First-principles data

## H4AsF [P6_3mc], F-site O, 1 out of 6
r²SCAN results
remark: doubtful: it includes the strain energy of another functional's geometry
ΔE_sub: 1.51 eV

## antiperovskite Ca3NSb
PET-OMat-S+D3(BJ) (machine-learned potential) results
bulk elastic modulus: 63 GPa

## ordered Hf0.75Zr0.25O2 [P1]
GGA-PBEsol results
crystal density: 9.433 g/cm³
average nearest-neighbor distance: 2.060 Å
cell length a: 5.025 Å
unit-cell edge length b: 5.049 Å
cell parameter along the c axis: 5.236 Å
mean Zr–neighbor distance (7 nearest neighbors): 2.155 Å

## ordered CdS0.25Se0.25Te0.5(11-20) surface [R3m], 4.4 Å thick layer
GGA-PBEsol results
surface energy: 0.23 J m⁻²

## TiWAl3Sn [Fdd2]
GGA-PBEsol results
crystal density: 6.208 g/cm³
average nearest-neighbor distance: 2.672 Å
cell length a: 5.499 Å
unit-cell edge length b: 9.383 Å
cell parameter along the c axis: 17.89 Å
mean Sn–neighbor distance (15 nearest neighbors): 3.279 Å

## ZrSnS4 [P2/m], sheet, 1 layer
r2SCAN+rVV10 results
calculated Eg: 0.64 eV

## triniobium octabromide [R-3m], ultrathin sheet, 1L
GGA-PBE results
WF: 4.42 eV

## NbVN2 [P-6], neutral Nb-on-V antisite (site 2 of 3), 36-atom cell, from the pure elements
GGA-PBEsol results
E_form: 0.12 eV

## CoPtSi2 [Pmc21], Fe substituting for Co, 1 in 8
GGA-PBE results
ΔE_sub: 0.29 eV

## W2Si3Ge [Amm2]
GGA-PBE results
mean atomic volume: 14.1 Å³ per atom

## tetragonal BaNi2As2 [I4/mmm], (101) surface, 3.8 Å film
GGA-PBEsol results
average nearest-neighbor distance: 2.428 Å
film thickness (nucleus to nucleus): 2.747 Å
min. internuclear distance: 2.258 Å

## BiSbSeTe2 [Cm]
LAK results
remark: doubtful: it includes the strain energy of another functional's geometry
heat of formation: -0.15 eV atom⁻¹

## GaAlO3 [Cm]
GGA-PBE results
heat of formation: -2.39 eV atom⁻¹

## ordered WSe0.25S1.75 [R3m], ultrathin sheet, 1L
PBE+D3(BJ) results
remark: doubtful
valence band maximum below the vacuum level: 5.70 eV

## BiSbSTe2 [R3m], sheet, 2 layers
PBE+D3 results
remark: doubtful
electron affinity: 4.40 eV

## ordered Al0.5Ga0.5P [P-4m2]
optB88-vdW results
mean atomic volume: 21.3 Å³ per atom

## PtCdPb, (110) film, about 9 Å thick, with Hg for the outermost Cd
GGA-PBE results
WF: 4.31 eV

## MgIn5, (10-10) film, about 10 Å thick ({11-20} on the underlying hexagonal axes)
GGA-PBE results
mean density of states in a window of roughly ±0.2 eV centred on EF: 0.486 states/eV per atom

## CaNi2O4 [I4_1/a]
r²SCAN results
magnetization M: 0.29 Bohr magnetons per atom

## V2STe2(11-20) surface [P-6m2], 5.6 Å thick layer
MACE-MPA-0 (machine-learned potential) results
surface energy: 0.35 J m⁻²

## BaNa2S2 [P-3m1]
r²SCAN results
calculated Eg: 3.56 eV

## ordered Hg0.5Zn0.5S0.5Se0.5(11-20) surface [P3m1], 6.0 Å thick layer
HSEsol results
calculated Eg: 2.47 eV

## aluminum antimonide(110) surface [F-43m], 8.7 Å thick layer
HSE06@PBE results
electron affinity: 3.93 eV
measured: electron affinity = 3.65 eV (single crystal, (110) face, photoelectric threshold minus gap)

## In2Ga3AlN6 [Cm], neutral Al self-interstitial, 36-atom cell, μi = μi(pure element)
optB88-vdW results
remark: doubtful: it includes the strain energy of another functional's geometry
E_form: 5.10 eV

## rocksalt indium nitride(001) surface, 11.6 Å thick layer
DFT-LDA results
remark: doubtful
mean density of states in a window of roughly ±0.2 eV centred on EF: 0.087 states/eV per atom

## MoSn2S6 [R-3], ultrathin sheet, 1L
PET-OMat-S (machine-learned potential) results
remark: doubtful: it includes the strain energy of another functional's geometry
heat of formation: -0.41 eV atom⁻¹

## ordered WS0.25Se1.75 [Pm], neutral Se monovacancy (site 3 of 7), 24-atom host supercell
r2SCAN+rVV10 results
mean outward relaxation of the nearest neighbours around the defect: -0.068 Å
maximum host-atom displacement Δr_max: 0.088 Å

## SnPb5S4Se2 [Cmmm]
r2SCAN+rVV10 results
alloy formation enthalpy from the I4/mmm parent compounds Pb3S2Se and Sn3S2Se: -0.699 meV/atom

## ordered Ge0.5Si0.5O2(100) surface [Cmmm], 9.2 Å thick layer
r²SCAN results
surface energy: 1.46 J m⁻²

## silver subfluoride (Ag2F), neutral Ag monovacancy, Ag-rich limit, 27-atom supercell
PBEsol+D3(BJ) results
remark: doubtful: it includes the strain energy of another functional's geometry
E_form: 1.05 eV

## ordered In0.5Ga0.5Se0.5Te0.5 [P3m1]
PBE+D3(BJ) results
heat of formation: -0.36 eV atom⁻¹

## YSc3Cu4 [Im-3m]
PET-OMAD-S (machine-learned potential) results
bulk elastic modulus: 85 GPa